short-circuited stack of SrO-ended SrRuO3(001) bottom electrode, tetragonal P4mm BaTiO3 (001) film and SrO-ended SrMoO3(001) top electrode, 17 cation planes thick, ending in TiO2, cubic perovskite SrRuO3 and cubic perovskite SrMoO3 strained to fit the film, abrupt single-domain model, polarized away from the top interface, planes counted from the interface that the polarization points away from by r²SCAN+rVV10 (remark: not checked against measurements) => out-of-plane polar cation-anion offset in cation plane 7 0.13 Å, out-of-plane polar cation-anion offset in cation plane 8 0.11 Å, out-of-plane polar cation-anion offset in cation plane 9 0.13 Å, out-of-plane polar cation-anion offset in cation plane 10 0.11 Å, out-of-plane polar cation-anion offset in cation plane 11 0.13 Å, out-of-plane polar cation-anion offset in cation plane 12 0.11 Å
hydroxylated (111) surface of bixbyite-type In2O3 with a bridging OH coverage of 3.4 nm⁻², adsorbed product of the step OH* + CF3COOH → O2CCF3* + H2O, coverage 0.56 per nm² by r²SCAN on r²SCAN+rVV10 geometries (remark: the product may have lower forms) => shift of the vacuum level by the adsorbate (relative to the adsorbate-free surface) 0.40 eV
O diffusion along the coincidence interface of Cu(111) with O-terminated α-quartz SiO2(0001), matched at 4:1 surface cells, rotated by 0°, SiO2 strained by 2.8% and 2.8% by DFT (PBEsol) (remark: the same calculation in r2SCAN missed its lab check; an idealized interface) => migration barrier of the interstitial O (along [-101]) 1.13 eV
indium zinc oxide (amorphous, 1 In per 2 Zn), Zn atom (with a share of the trapped electrons; neighbours O at 2.01, 2.04 and 2.04 Å; nearest metal Zn at 2.45 Å; 1.74 Å from the defect) at an O vacancy holding one H (charge -1; as H on metal; the missing O was bonded to 4 Zn; nearest metals Zn at 1.7 Å, Zn at 1.7 Å, Zn at 1.9 Å, Zn at 2.3 Å and Zn at 3.2 Å) by DFT (r2SCAN) (remark: a learned potential made the glass; it may ionize in a larger cell; metals trap two of the electrons, and in HSE06 such forms are almost never as stable as charge +1) => gain of s electrons in the atom's sphere (relative to the same atom without the defect) 0.08
zinc-blende GaAs in F-43m, O on As's site next to Si on As's site, charge -1, spin 1/2, about C1 symmetry, nucleus: Ga with 3 As at 2.46 to 2.47 Å, with the most spin by DD-PBE0 on HSE06 geometries (remark: this charge is never the stable one) => net spin on the atom (in its Voronoi cell) 0.349 electrons
adlayer of AlF on the Al-terminated (10-11) surface of Ni2Al3, 1.21 nm² cell by r²SCAN+rVV10//rev-vdW-DF2 (remark: not checked against measurements) => mean adsorption energy per adsorbate (negative if bound) (0.8 per nm²) -2.42 eV, mean adsorption energy per adsorbate (negative if bound) (8.3 per nm²) -2.46 eV, mean adsorption energy per adsorbate (negative if bound) (10.8 per nm²) -2.46 eV, mean adsorption energy per adsorbate (negative if bound) (11.6 per nm²) -2.44 eV, mean adsorption energy per adsorbate (negative if bound) (12.4 per nm²) -2.37 eV
surface reaction CHCCHCHO_ads → CHCHCCH_ads + O_ads on single-crystal Pt(111) by RPBE//rev-vdW-DF2 => activation barrier from the adsorbed reactant 1.68 eV
α-cristobalite SiO2(101) with 4.9 single silanols per nm², band of the Si-O stretch of O bonded to Mo and Si (mixed with the bend of OH bonded to Si; one mode per cell) at the reacting site after the step O-H* + Mo(NMe2)4 → O-Mo(NMe2)3* + HNMe2, 1.6 nm² cell by r²SCAN+rVV10 (remark: not checked against measurements; the product may have lower forms) => infrared intensity (per cell, field normal to the surface) 360 km/mol
amorphous multicomponent oxide with In, Ga and Zn cations in a mole ratio of 1:2:1, O atom (neighbours Ga at 1.79 Å (which has 4 O), Ga at 1.92 Å (4 O), In at 2.10 Å (6 O); 3.71 Å from the defect) at an O vacancy holding one H (charge -1; as H on metal; the missing O was bonded to 1 In and 2 Ga; nearest metals Ga at 1.9 Å, Ga at 1.9 Å, Zn at 3.0 Å, Ga at 3.1 Å and Ga at 3.2 Å) by HSE06 ΔSCF on r²SCAN geometries (remark: not checked against measurements; a learned potential made the glass; it may ionize in a larger cell; metals trap two of the electrons, and in HSE06 such forms are almost never as stable as charge +1; includes a lasting rearrangement of the glass; without the cell's charged background, about 0.2 eV higher per unit of positive charge) => core-level O 1s binding-energy shift (relative to its element's mean in the defect-free film) -0.45 eV
H* on Cl-precovered, Al/Ir-terminated IrAl(110) (8.8 Cl/nm²), 1.02 nm² cell by r²SCAN+rVV10//rev-vdW-DF2 (remark: the same calculation in rev-vdW-DF2 missed its lab check on clean surfaces; the surface itself rearranges) => formation energy (against H2(g)) -0.28 eV, change in adsorption energy from the clean surface (positive if weaker) 0.45 eV
amorphous HfO2 with 6.7 OH per nm², then modified (OH replaced by F: 3.3 per nm²), recoil ejection of F from the surface, kick along the outward normal to the F atom, which has 2 F-Hf bonds to the surface and lies 1.93 Å below the highest atom, 1.19 nm² cell at 0 K by r²SCAN molecular dynamics (remark: not checked against measurements; the fragment may still share charge with the slab where its flight was stopped; a learned potential made the glass) => outward kinetic energy left to the F once it has escaped (estimated after a recoil of 9.932 eV) 0.44 eV
amorphous Ga-Zn oxide (Ga:Zn = 5:1), O atom (neighbours Ga at 1.81 Å (which has 4 O), Ga at 1.83 Å (4 O), Zn at 2.08 Å (5 O); 2.68 Å from the defect) at an O vacancy (charge 0; the missing O was bonded to 3 Ga; nearest metals Ga at 1.6 Å, Ga at 1.7 Å, Ga at 2.3 Å, Ga at 3.2 Å and Ga at 3.3 Å), 1 eV broadening, energy scale calibrated to ZnO's measured peak by r²SCAN with half a core hole (remark: such values missed their lab check; a learned potential made the glass; includes a lasting rearrangement of the glass) => onset of the O K-edge absorption (where the cross-section reaches 0.25 Mb) 532.04 eV, centroid of the O K-edge absorption (over 528 to 548 eV) 539.50 eV, peak energy of the O K-edge absorption (1st of 5 peaks) 535.7 eV, peak energy of the O K-edge absorption (2nd of 5 peaks) 537.8 eV, peak energy of the O K-edge absorption (3rd of 5 peaks) 539.7 eV, peak energy of the O K-edge absorption (4th of 5 peaks) 541.6 eV